* (1 0 1)-oriented CaRuP surface (space group #129), t_film = 10.4 Å: MS-PBEl (remark: doubtful: it includes the strain energy of another functional's geometry) surface energy 1.04 J/m2
* (0 0 1)-oriented CdSnGe2O6 surface (space group #15), t_film = 7.9 Å: PBEsol surface energy 0.83 J/m2
* (0 1 0)-oriented RbInP surface (space group #12), t_film = 6.2 Å: optPBE-vdW (remark: doubtful: it includes the strain energy of another functional's geometry) surface energy 0.54 J/m2
* (0 1 0)-oriented AgCu2AuSn2 surface (space group #63), t_film = 18.9 Å: PBEsol surface energy 0.75 J/m2